DFT results

Q: What does SevenNet-0 (machine-learned potential) give for LaScO3 [P3m1] (remark: without LO-TO splitting)?
A: The highest zone-center phonon frequency is 589 cm⁻¹.

Q: What does PBEsol give for AgLuRb2I6 [Fm-3m]?
A: The formation energy is -1.33 eV per atom.

Q: What does PBEsol give for Ti2NBr [P-6m2]?
A: The volume is 13.1 Å³ per atom.

Q: What does r²SCAN give for GaInO3 [R3c] (uniaxial strain ∥ [0001]: +1.5%)?
A: The energy relative to the unstrained cell is 1.603 meV/atom and the uniaxial stress, positive in tension is 3.122 GPa.

Q: What does PBEsol give for Si6Ge3CSn2 [P1] (+3% biaxial strain in the (010) plane)?
A: The lattice constant a is 6.899 Å, the lattice constant b is 6.728 Å, the lattice constant c is 6.927 Å, the density is 4.125 g/cm³, the mean distance to the nearest neighbour is 2.248 Å and the shortest distance from C to its first shell of neighbours is 1.980 Å.

Task: estimate the HSE06@PBE result for InLiSe2 [Pna21] (-3% equibiaxial strain in (010), other strain components zero).
Answer: calculated band gap 2.66 eV
Measurements on unstrained InLiSe2 (Pna21) find a band gap of 2.83 eV (298 K).

Q: What does PET-OMat-S (machine-learned potential) give for TaWRe2P4 [Amm2] (remark: without LO-TO splitting)?
A: The highest zone-center phonon frequency is 437 cm⁻¹.

Q: What does PET-OMAD-S (machine-learned potential) give for V3In3N8 [Pm]?
A: The volume is 14.5 Å³ per atom.

Task: estimate the Tersoff (force field) result for GeSi3 [P3m1] (uniaxial strain ∥ [0001]: +1.6%).
Answer: energy relative to the unstrained cell 2.686 meV/atom and uniaxial stress, positive in tension 2.604 GPa

Q: What does WC give for ZnCdSiO4 [Pmc21] (external pressure of 4 GPa)?
A: The volume is 9.8 Å³ per atom.

Task: estimate the HSE06@PBE result for Zr2GeSiO8 [I-4].
Answer: calculated band gap 6.08 eV

Task: estimate the MACE-MPA-0 (machine-learned potential) result for LaTaN2O [Fmmm].
Answer: formation energy -2.04 eV per atom